{"compound": "otherwise clean Si(001)-2×1", "system": "reaction Cl* + H* → HCl(g) (recombinative desorption) at facing atoms of two dimer rows (Si-Cl and Si-H), 2.36 nm² cell", "method": "HSE06-D3(BJ)//r²SCAN+rVV10", "remark": "not checked against measurements; a state with two lone dangling bonds may have a lower, spin-polarized form", "reaction energy ΔEr to the isolated products [eV]": 2.60, "reaction energy, final state = products on the surface before desorption [eV]": 2.15, "desorption energy of the gas-phase product [eV]": 0.45}
{"compound": "O-terminated TiN(111) with 1 ML O on the sites of the next N layer and H on 1/3 of the O atoms", "system": "reaction H2 → H* + H*, 0.93 nm² cell", "method": "RPBE//r²SCAN+rVV10", "remark": "not checked against measurements", "reaction energy from the separated reactants to the adsorbed products [eV]": 1.33}
{"compound": "SiI3N(C(CH3)(NCH3))(CH3)* → Me-amd* + SiI3* on the Si-terminated CoSi2(111) surface", "system": "Me-amd: N,N'-dimethylacetamidinate", "method": "optB88-vdW//rev-vdW-DF2", "remark": "not checked against measurements; a lower, chelated state may have been missed", "surface reaction energy ΔE, each adsorbate in its own cell [eV]": -1.44}
{"compound": "reaction SiH2Cl* → SiHCl* + H* on Ru/Si-terminated CsCl-type RuSi(110)", "method": "RPBE//rev-vdW-DF2", "remark": "not checked against measurements", "surface reaction energy ΔE, each adsorbate in its own cell [eV]": 0.25}
{"compound": "splitting of chemisorbed CH2N into adsorbed HCN and a hydrogen adatom on Si-terminated C54-type TiSi2(111)", "method": "r²SCAN+rVV10//rev-vdW-DF2", "remark": "not checked against measurements", "surface reaction energy ΔE, each adsorbate in its own cell [eV]": 0.15}
{"compound": "RhCl(PF3)(ads) → Rh(PF3)(ads) + Cl(ads) on the Rh(211) surface", "method": "rev-vdW-DF2", "remark": "this method puts whole depositions too far uphill", "surface reaction energy ΔE, each adsorbate in its own cell [eV]": -0.19}
{"compound": "the reaction HCOOH* → COOH* + H* on Ir(211)", "method": "r²SCAN+rVV10//rev-vdW-DF2", "remark": "not checked against measurements", "surface reaction energy ΔE, each adsorbate in its own cell [eV]": -1.17}
{"compound": "clean Mo(110) surface", "system": "reaction MoO2Cl2 → MoO2Cl* + Cl* at a full inhibitor layer of ethanethiol (bound by EtSH → C2H5S* + ½ H2; 5.9 per nm²), less one molecule per cell,, 1.54 nm² cell", "method": "optB88-vdW//r²SCAN+rVV10", "remark": "not checked against measurements", "reaction energy from the separated reactants to the adsorbed products [eV]": -3.37}
{"compound": "amorphous SiO2 film surface with an areal OH density of 4.1/nm²", "system": "reaction Mo(CO)6 → Mo(CO)5* + CO at a full inhibitor layer of trimethoxy(phenyl)silane (bound by SiPh(OMe)3 + H* → SiC8H11O2* + CH4O; 2.1 per nm²), 1.45 nm² cell", "method": "r²SCAN+rVV10", "remark": "not checked against measurements; one patch of a glass that a learned potential made; the slab has a lower form", "reaction energy from the separated reactants to the adsorbed products [eV]": 1.10, "overall energy change of reaction from isolated reactants to isolated products [eV]": 0.61}
{"compound": "the reaction WHO2Cl* + H* → WO2Cl* + H2* on W(110)", "method": "RPBE//rev-vdW-DF2", "remark": "this method puts whole depositions too far uphill", "surface reaction energy ΔE, each adsorbate in its own cell [eV]": 0.44}
{"compound": "Ru(0001) clean surface", "system": "reaction Ru(dmbd)(CO)3 → C9H9O3Ru* + H* (dissociative adsorption; dmbd = 2,3-dimethylbutadiene), 1.01 nm² cell", "method": "rev-vdW-DF2//r²SCAN+rVV10", "remark": "not checked against measurements; a further reaction gives a lower product; other bonds change too", "reaction energy relative to the separated reactants [eV]": -3.70}
{"compound": "NbBr5* + SiH3* → NbBr4* + SiH3Br* step on the (10-12) surface of NbSi2 with Si termination", "method": "optB88-vdW//rev-vdW-DF2", "remark": "this method puts whole depositions too far uphill", "surface reaction energy ΔE, each adsorbate in its own cell [eV]": -0.08}